Simulation summary

DFT-PBE run on VN (P63/mmc), (10-10) surface, 9.5 Å film finished: surface energy σ = 2.02 J/m^2